## MnP-type PtGe(001) surface (Pnma), slab thickness = 15.2 Å
r2SCAN results
mean distance to the nearest neighbour: 2.483 Å
distance between the film's outermost nuclei: 14.45 Å
shortest distance between two atoms: 2.439 Å

## zircon-type BiVO4(110) surface, slab thickness = 7.7 Å
PBEsol results
mean distance to the nearest neighbour: 1.817 Å
distance between the film's outermost nuclei: 7.024 Å
shortest distance between two atoms: 1.674 Å

## Ru2Si(001) surface (Pnma), slab thickness = 7.4 Å
PBEsol results
mean distance to the nearest neighbour: 2.419 Å
distance between the film's outermost nuclei: 5.870 Å
shortest distance between two atoms: 2.337 Å

## PtNiSi2(010) surface (Pmc21), slab thickness = 17.3 Å
PBEsol results
mean distance to the nearest neighbour: 2.316 Å
distance between the film's outermost nuclei: 16.02 Å
shortest distance between two atoms: 2.263 Å